Computed values

Br8 Ce2 Pu1 [C2/m, No. 12] by r2SCAN+rVV10 → electrons per atom (filled shells, Ce 5d) 1.5, electrons per atom (filled shells, Ce 4f) 1.3, band centre from the Fermi level (filled shells, Ce 4f) -0.71 eV, electrons per atom (filled shells, Pu 6d) 1.5, electrons per atom (filled shells, Pu 5f) 5.7, band centre from the Fermi level (filled shells, Pu 5f) -0.84 eV
S1 Se1 U1 [Pnma, No. 62] by r2SCAN → mean Bader basin volume (U) 19.2 Å³, mean Bader basin volume (Se) 26.5 Å³, mean Bader basin volume (S) 21.2 Å³
Ba3P6O6N8 [P-3] by r2SCAN → energy above hull 0.0 meV/atom, cohesive energy 5.35 eV/atom, density 4.43 g/cm³
MgF$_{2}$·2H$_{2}$O [C2/m, No. 12] by r2SCAN+rVV10 → electron effective mass 0.52 m_e